Simulation summary

Task: estimate the HSE06@PBE result for PbFCl-type BaFCl.
Answer: theoretical bandgap energy 6.87 eV

Task: estimate the PBE+D3 result for InBiSb6Te12 (Pm).
Answer: heat of formation -0.17 eV per atom

Q: What does r²SCAN give for Ti_V in MnVO4 (Cmmm, no. 65) (25% Ti doping)?
A: The net μ_spin per cell is 15 μB and the highest spin magnetic moment among all atomic sites is 2.637 μB.

Q: What does MACE-MPA-0 (machine-learned potential) give for GaAlSb2 (Cm, no. 8)?
A: The incompressibility is 51 GPa.

Task: estimate the r2SCAN+D3(BJ) result for a two-dimensional structure of BiSbTe3 (R3m, no. 160) (1-layer) (remark: doubtful).
Answer: EA 4.29 eV

Q: What does GGA-PBEsol give for the TiSiO4(100) surface (Cmmm, no. 65) (12.5 Å thick film)?
A: The EA is 6.37 eV.

Q: What does GGA-PBE give for the (100) surface of YPd2Sb2 (P4/nmm) (8.9 Å film)?
A: The vacuum work function is 4.08 eV.

Q: What does GGA-PBEsol give for the Ga5AsSb4(100) surface (I-4, no. 82) (4.8 Å thick film)?
A: The surface energy σ is 0.83 J m⁻².